Crystal, Space group, Functional, Remark, Formation energy per atom [eV per atom]
MoCu5, Cmmm, BLYP, doubtful: it includes the strain energy of another functional's geometry, 0.30
Hf2NbS5Te, Cm, rev-vdW-DF2, -, -1.38
NiPt2PdSi4, Pm, LDA, -, -0.66
BaYPt₄, F4̄3m, GGA-PBEsol, -, -0.85